DFT results

According to DFT-PBE, In2AlN3 (P3m1) (remark: without LO-TO splitting) has a maximum zone-center phonon frequency (no LO-TO splitting) of 744 cm-1. According to DFT-PBEsol, KPb2PCl2 (P-6m2) (remark: doubtful: the gap is so narrow that the bands may be inverted) has a CBM effective mass of 0.57 m_0. According to DFT-r2SCAN, an isolated sheet of ordered Hf0.4Zr0.6S2 (-1.2% biaxial strain in its plane) has a lowest optical-branch frequency at the BZ center (negative for an imaginary mode) of 26.95 cm-1. According to DFT-PBEsol, CoFe (Cm) (+2.4% uniaxial strain along [100]) has a net magnetic moment μ of 2.16 μB per atom. Experimentally, unstrained CoFe (Pm-3m) has a saturation moment per atom of 2.4 μB (nearly complete atomic order). According to DFT-PBEsol, high quartz (silicon(IV) oxide) (-2.4% uniaxial strain along [1-100]) has an a-axis length of 4.999 Å, a c of 5.635 Å, a density ρ of 2.421 g/cc, a mean nearest-neighbour (NN) spacing of 1.614 Å, a minimum first-shell coordination distance d_min of O of 1.613 Å and a distance from O to its farthest first-shell neighbor of 1.617 Å. When unstrained SiO2 (high quartz (hexagonal), P6222) is measured, a = 5.01, c = 5.47 Å (high-temperature form). When unstrained SiO2 (β-quartz, P6222) is measured, the density is 2.533 g/cm³. At the DFT (LDA) level, NbMo2S3Se3 (P3m1) (+1.5% biaxial strain in the (0001) plane) shows a density of states within about 0.2 eV of the Fermi energy of 0.303 states/eV per atom. According to rVV10, TiCoCl6 (R3) has a bulk modulus B of 21 GPa. According to RPBE, Nb3Mo2N5 (C2/m) has a density of states within about 0.2 eV of the Fermi energy of 0.496 states/eV per atom. According to DFT-PBEsol, HfNiSi4 (R-3m) has a density ρ of 6.356 g/cc, a mean nearest-neighbour (NN) spacing of 2.367 Å, an a-axis length of 3.671 Å, a c of 23.47 Å and an average Hf-site bond length (8 nearest neighbors) of 2.731 Å. At the DFT-PBE level, Zr2Si3C3Sn2 (P3m1) (at 6 GPa) shows a density of states within about 0.2 eV of the Fermi energy of 0.501 states/eV per atom. According to DFT-r2SCAN, ordered In0.25Al0.75Sb (Pmm2) (on the lattice of GaAl3Sb4) has a density of states within about 0.2 eV of the Fermi energy of 0.550 states/eV per atom. At the DFT-PBE level, In3AlO6 (Cm) shows an average volume per atom of 13.3 Å³/atom.